{"formula": "Pd3Au2In2", "sg": "C2/m", "xc": "BEEF-vdW", "V/N [Å3/atom]": 18}
{"formula": "Sr3ZnO4", "sg": "Amm2", "xc": "HSE06", "remark": "doubtful: two programs disagree under PBEsol", "V/N [Å3/atom]": 20}
{"formula": "Ti3SnSe3Te5", "sg": "P3m1", "xc": "rev-vdW-DF2", "V/N [Å3/atom]": 26}
{"formula": "Sc2Ru3Co", "sg": "R-3m", "case": "uniaxial strain ∥ [0001]: +2%", "xc": "PET-OMat-S (machine-learned potential)", "V/N [Å3/atom]": 16}